Calculations on SiV$_{2}$ (I4/mcm) (at the lattice parameters of Mo$_{2}$Si) with DFT-r2SCAN yield a D(E) averaged from about 0.2 eV below to about 0.2 eV above E$_{F}$ of 1.087 states/eV per atom.
With MS-PBEl, we obtain for GeSi$_{2}$Zr (I4/mmm) a D(E) averaged from about 0.2 eV below to about 0.2 eV above E$_{F}$ of 0.512 states/eV per atom and an average electron speed at the Fermi level of 5.654 10⁵ m/s.
Calculations on Ge$_{2}$Pd$_{2}$Y (I4/mmm) (uniaxially strained by +0.5% along [100]) with DFT-HSE06 yield a D(E) averaged from about 0.2 eV below to about 0.2 eV above E$_{F}$ of 0.362 states/eV per atom, a strain energy of 0.130 meV/atom and an axial stress under uniaxial loading (tensile positive) of 0.661 GPa.
With optB88-vdW, we obtain for Al$_{3}$Au$_{2}$CuHfTi$_{2}$ (Amm2) a D(E) averaged from about 0.2 eV below to about 0.2 eV above E$_{F}$ of 0.710 states/eV per atom.
Calculations on Al$_{3}$Co$_{2}$ (P$\bar{3}$m1) with DFT-r2SCAN yield a D(E) averaged from about 0.2 eV below to about 0.2 eV above E$_{F}$ of 0.756 states/eV per atom.
With DFT-HSE06, we obtain for lonsdaleite-type Sn a D(E) averaged from about 0.2 eV below to about 0.2 eV above E$_{F}$ of 0.013 states/eV per atom.
Calculations on La$_{2}$NiSi$_{2}$Zn (Pmm2) (at the lattice parameters of Y$_{2}$NiZnSi$_{2}$) with DFT-r2SCAN yield a D(E) averaged from about 0.2 eV below to about 0.2 eV above E$_{F}$ of 0.591 states/eV per atom, an intraband plasma frequency ω$_{p}$ (isotropic average) of 2.962 eV and a ⟨ρλ⟩ (orientational average) of 19.78 10⁻¹⁶ Ω m².
With DFT-r2SCAN, we obtain for Cu3Se2 (R32) a D(E) averaged from about 0.2 eV below to about 0.2 eV above E$_{F}$ of 0.859 states/eV per atom, an intraband plasma frequency ω$_{p}$ (isotropic average) of 2.828 eV, an ab-plane unscreened plasma frequency of 2.502 eV, an unscreened plasma frequency along c of 3.387 eV, a ⟨ρλ⟩ (orientational average) of 14.45 10⁻¹⁶ Ω m² and a basal-plane ρλ of 18.61 10⁻¹⁶ Ω m².